Calculated properties

tetragonal Ag2MnPbTe4 in I-42m was studied in DFT (r2SCAN), where its magnetic moment per atom equals 0.52 μ_B/atom.
tetragonal Fe3Cu4Ga in P4/mmm (at the lattice parameters of Fe3Co4Ga) was studied in DFT (PBEsol), where its magnetic moment per atom equals 0.93 μ_B/atom.
Within HSE06+D3(BJ), hexagonal NdHI2 in P63/mmc (shear strain of +0.75% between the [11-20] and [0001] directions) is found to have a magnetic moment per atom of 0.75 μ_B/atom.
Within LAK, tetragonal Ba2CrTaSO5 in I4mm (remark: not the ground state) is found to have a magnetic moment per atom of 0.30 μ_B/atom.
Within DFT (PBEsol), orthorhombic WCoRu in Imm2 is found to have a magnetic moment per atom of 0.30 μ_B/atom.
trigonal BaCo2F6 in P-31m (under uniaxial strain of +2.4% in the [11-20] direction, other dimensions fixed) was studied in hybrid DFT (HSE06), where its magnetic moment per atom equals 0.67 μ_B/atom.
Within BLYP, monoclinic MnVCo6Ga4 in C2/m is found to have a magnetic moment per atom of 0.52 μ_B/atom.
tetragonal TiCrN2 in P4/mmm was studied in hybrid DFT (HSE06), where its magnetic moment per atom equals 0.60 μ_B/atom.
Within MS1, orthorhombic ordered MnS0.5Te0.5 in Pmn21 (at 1.5 GPa) is found to have a magnetic moment per atom of 2.50 μ_B/atom.
Within SCAN+rVV10, MnO in P63mc (on the lattice of CdO) is found to have a magnetic moment per atom of 2.50 μ_B/atom.
Within DFT (PBEsol), monoclinic Fe9Ge in C2/m is found to have a magnetic moment per atom of 1.91 μ_B/atom.
Within DFT (r2SCAN), AlB2-type chromium diboride (under biaxial strain of +1.5% in the (11-20) plane) is found to have a magnetic moment per atom of 0.69 μ_B/atom.
Within DFT (LDA), tetragonal Pd4NiAu in P4/mmm (remark: doubtful) is found to have a magnetic moment per atom of 0.23 μ_B/atom.
Cr2MoCo in Fm-3m was studied in SCAN+rVV10 (remark: doubtful), where its magnetic moment per atom equals 0.84 μ_B/atom.
Within PBEsol+SOC, tetragonal Nd2Ru2GeSi in P4mm (at 4 GPa) is found to have a magnetic moment per atom of 1.18 μ_B/atom.
Within DFT (r2SCAN), spinel nickel germanate (at 16 GPa) is found to have a magnetic moment per atom of 0.57 μ_B/atom.
Within PBEsol+U, rhombohedral nickel metasilicate (NiSiO3) in R-3 (under uniaxial strain of -2.25% in the [0001] direction, other dimensions fixed) is found to have a magnetic moment per atom of 0.40 μ_B/atom.
Within DFT (r2SCAN), hexagonal MnAuGa in P63/mmc is found to have a magnetic moment per atom of 1.39 μ_B/atom.
rhombohedral Mo3PdSe8 in R-3 was studied in DFT (PBEsol), where its magnetic moment per atom equals 0.30 μ_B/atom.
rhombohedral KLu2FeS6 in R-3 was studied in r²SCAN+rVV10, where its magnetic moment per atom equals 0.29 μ_B/atom.
Within DFT (r2SCAN), MoMn2Al in Fm-3m (remark: doubtful) is found to have a magnetic moment per atom of 1.33 μ_B/atom.
orthorhombic MnAu5 in Cmmm was studied in DFT (LDA), where its magnetic moment per atom equals 0.71 μ_B/atom.
Within PBEsol+SOC, cubic europium polonide (EuPo) in Fm-3m is found to have a magnetic moment per atom of 3.47 μ_B/atom.
Within optB88-vdW, cubic NiSiGe in F-43m (at the lattice parameters of NiAlGe) is found to have a magnetic moment per atom of 0.00 μ_B/atom.
Within DFT (r2SCAN), monoclinic FeLa2TiO6 in P21/c is found to have a magnetic moment per atom of 0.40 μ_B/atom.
Within sX-LDA, rhombohedral NaMoCl6 in R-3 (ε_[0001] = +3%, uniaxial) is found to have a magnetic moment per atom of 0.12 μ_B/atom.
Within M05, triclinic copper metavanadate (CuV2O6) in P-1 is found to have a magnetic moment per atom of 0.11 μ_B/atom.
Within BLYP, MnCo2Zn4 in R-3m (on the lattice of MnCo2Al4) is found to have a magnetic moment per atom of 0.63 μ_B/atom.
PbFeO3 in Pm-3m was studied in MS-B86bl, where its magnetic moment per atom equals 0.73 μ_B/atom.
tetragonal Mn4Ru2AlGa5 in I4mm was studied in DFT (r2SCAN) (remark: not the ground state), where its magnetic moment per atom equals 1.17 μ_B/atom.
CaMn2As2 in P-3m1 was studied in DFT (LDA) (remark: not the ground state), where its magnetic moment per atom equals 0.91 μ_B/atom.
Within DFT (PBEsol), cubic VAu7 in Fm-3m is found to have a magnetic moment per atom of 0.42 μ_B/atom.